We ran transition-state theory with Eckart tunneling on ωB97M-V//ωB97X-D3(BJ) on the reaction of Sn(CH$_{3}$O)$_{3}$(CH$_{3}$) with CH$_{3}$OH to form Sn(CH$_{3}$O)$_{4}$ and CH$_{4}$ in the gas phase (remark: this method missed its lab check on rates) and found that its log10 P$_{rxn}$ (per collision, T = 100 °C, high-pressure limit) is -21.8, its log10 P$_{rxn}$ (per collision, T = 200 °C, high-pressure limit) is -18.5, its log10 P$_{rxn}$ (per collision, T = 300 °C, high-pressure limit) is -16.2 and its log10 P$_{rxn}$ (per collision, T = 400 °C, high-pressure limit) is -14.6.